Calculated properties

formula  system  theory  remark  result
bare (001) surface of monoclinic HfO$_{2}$  surface Hf atom (bonded to 6 O, and to F of the adsorbate; 1.0 Å below the adsorbate-free surface's top heavy atom; one of 2 alike) beside intact adsorbed MoF6, coverage 0.95 × 10¹⁴ cm⁻²  r2SCAN ΔSCF on r2SCAN+rVV10 geometries  its lab check passed, but had no case like this; the surface is metastable, as it has a lower form; partly dissociated, with a bond stretched by over 18%; at best metastable, as a reacted form is lower; a bond of the surface opens; less sure for a transition metal in a compound  core-level Hf 4f7/2 binding-energy shift (relative to the substrate's own line) -0.01 eV; initial-state part of the Hf 4f7/2 shift (relative to the substrate's own line) -0.17 eV; final-state (screening) part of the Hf 4f7/2 shift (relative to the substrate's own line) 0.16 eV
amorphous Ga-Zn oxide (Ga:Zn = 2:1)  Ga atom (bonded to 4 O; 3.54 Å from the defect) at interstitial H (charge -1; as H on metal; nearest metals Ga at 1.5 Å, Ga at 3.3 Å, Zn at 3.3 Å, Ga at 3.3 Å and Ga at 3.4 Å)  HSE06 on r2SCAN geometries  such values missed their lab check; a learned potential made the glass; usually not the lowest form at this charge; includes a lasting rearrangement of the glass  quadrupole coupling C_Q of ⁷¹Ga 11.0 MHz
amorphous oxide with a metal composition of In:Ga:Zn = 3:2:1  O atom (bonded to 3 In and 1 Zn; 3.96 Å from the defect) at interstitial H (charge +1; as a hydroxyl; nearest metals In at 2.5 Å, Zn at 2.5 Å, Zn at 2.8 Å, In at 2.9 Å and In at 3.0 Å)  HSE06 on r2SCAN geometries  such values missed their lab check; a learned potential made the glass  quadrupole coupling C_Q of ¹⁷O -1.56 MHz
interstitial O near the Al$_{2}$O$_{3}$/Al$_{0.25}$Ga$_{0.75}$N(0001) interface  5.4 Å into the Al0.25Ga0.75N from interface 2, the N face, (000-1), of Al0.25Ga0.75N against Al2O3, bonded to 2 Al + 2 Ga at charge +2, bonded to 2 Al + 1 N at charge 0, Fermi level at the VBM of Al0.25Ga0.75N, against O2 molecules  DFT-r2SCAN  one site in one model; not checked against measurements  formation energy (charge 0) 0.91 eV